Computed values

* Cu₄La₃P₄O₂ (101) surface (space group I4/mmm), 7.9 Å thick film: N12 mean density of states in a window of roughly ±0.2 eV centred on EF 0.277 states/eV per atom
* Ni₅Si (space group P6̄2m): DFT (LDA) mean density of states in a window of roughly ±0.2 eV centred on EF 1.247 states/eV per atom